With MACE-MPA-0 (machine-learned potential), we obtain for the (110) facet of B2 LiHg (9.2 Å film) a surface energy σ of 0.51 J m⁻². With PET-OMat-S (machine-learned potential), we obtain for the (11-20) surface of TiNi3Al2 in P-3m1 (4.1 Å film) a surface energy σ of 1.64 J m⁻². With WC, we obtain for the (100) facet of indium monobismuthide (InBi) in P4/nmm (14.7 Å film) (remark: doubtful: it includes the strain energy of another functional's geometry) a surface energy σ of 0.52 J m⁻². With GGA-PBEsol, we obtain for the (10-10) facet of carborundum (SiC) in P6_3/mmc (7.4 Å film) a surface energy σ of 3.24 J m⁻². Measurements on SiC (hexagonal, P63mc) find a mean surface energy of 3 J/m². Calculations on the (10-10) facet of ordered Zr0.5Ti0.5N in R-3m (5.4 Å film) with GGA-PBE yield a surface energy σ of 2.50 J m⁻². With r2SCAN meta-GGA, we obtain for the (100) surface of CoCu2 in I4/mmm (4.9 Å film) (remark: doubtful: it includes the strain energy of another functional's geometry) a surface energy σ of 2.01 J m⁻². With DFT-LDA, we obtain for the (10-10) surface of AgCu2 in P-3m1 (9.3 Å film) (remark: doubtful: it includes the strain energy of another functional's geometry) a surface energy σ of 1.44 J m⁻². Calculations on the (110) facet of MoNi in P4/mmm (9.2 Å film) with rSCAN (remark: doubtful: it includes the strain energy of another functional's geometry) yield a surface energy σ of 2.70 J m⁻². Calculations on the (0001) facet of Cu3Sn in P6_3/mmc (8.5 Å film) with GGA-PBEsol yield a surface energy σ of 1.13 J m⁻². With AM05, we obtain for the (001) facet of K2NiF4-type Sr2MnO4 (6.3 Å film) (remark: not the ground state; doubtful: it includes the strain energy of another functional's geometry) a surface energy σ of 0.63 J m⁻². With DFT-LDA, we obtain for the (100) surface of In2AlN3 in Cmc21 (15.3 Å film) (remark: doubtful: it includes the strain energy of another functional's geometry) a surface energy σ of 1.77 J m⁻². With PW91, we obtain for the (110) facet of Pt2Mo-type VNi2 in Immm (10.3 Å film) (remark: doubtful: it includes the strain energy of another functional's geometry) a surface energy σ of 2.21 J m⁻². With vdW-DF-cx, we obtain for the (110) facet of Ru2ZnGe in P4/mmm (4.2 Å film) (remark: doubtful: it includes the strain energy of another functional's geometry) a surface energy σ of 2.07 J m⁻². Calculations on the (001) surface of IrCoSi2 in P21 (13.7 Å film) with PW91 (remark: doubtful: it includes the strain energy of another functional's geometry) yield a surface energy σ of 1.58 J m⁻². Calculations on the (110) facet of Heusler TiRu2Al in Fm-3m (6.4 Å film) with GGA-PBEsol yield a surface energy σ of 2.61 J m⁻². With r²SCAN+rVV10, we obtain for the (110) facet of zinc-blende mercury(II) sulfide (16.7 Å film) (remark: doubtful: it includes the strain energy of another functional's geometry) a surface energy σ of 0.34 J m⁻². Calculations on the (11-20) facet of ordered Ta0.5Nb0.5N in P-6m2 (5.9 Å film) with GGA-PBE (remark: doubtful: it includes the strain energy of another functional's geometry) yield a surface energy σ of 2.93 J m⁻². With PET-OMat-S (machine-learned potential), we obtain for the (11-20) facet of AlTaCSi in R3m (7.6 Å film) a surface energy σ of 1.69 J m⁻². With DFT-LDA, we obtain for the (100) facet of Ni2TlS2 in I4/mmm (7.4 Å film) a surface energy σ of 0.69 J m⁻². Calculations on the (100) facet of t-zirconium(IV) oxide (10.9 Å film) with GGA-PBE (remark: doubtful: the cells may differ in a second way, such as a distortion that only some of them made, so their differences needn't come from the stated change) yield a surface energy σ of 0.89 J m⁻². Measurements on ZrO2 (tetragonal, P42/nmc) find a mean surface energy of 0.9 J/m² (powder, nanostructure, surface enthalpy, nanocrystalline, area from XRD crystallite size, oxide melt solution calorimetry). With PET-MAD-S 1.6 (machine-learned potential), we obtain for the (001) facet of η-AuSn4 in Ccce (9.8 Å film) a surface energy σ of 0.44 J m⁻². With GGA-PBEsol, we obtain for the (10-10) facet of wurtzite cadmium(II) selenide (11.2 Å film) a surface energy σ of 0.30 J m⁻². With r2SCAN meta-GGA, we obtain for the (110) facet of Cs2PdPt2Se4 in Fmmm (11.4 Å film) a surface energy σ of 0.81 J m⁻². Calculations on the (110) facet of AuGa2 in Fm-3m (8.8 Å film) with PET-OMat-S (machine-learned potential) yield a surface energy σ of 0.64 J m⁻².